Simulation summary

We ran r²SCAN on Cl incorporated on the O sublattice paired with C incorporated on the O sublattice in monoclinic zirconium(IV) oxide (P2₁/c, No. 14) (charge +3, on the O site with 3 Zr at 2.05 to 2.16 Å, atom: Zr with 5 O at 2.04 to 2.21 Å, 1 Cl at 2.45 Å and 1 C at 2.52 Å, 2.2 Å from the defect) and found that its ground-state q_Bader(Zr) is 2.53 e and its change in Zr Bader charge relative to the perfect crystal is -0.13 e.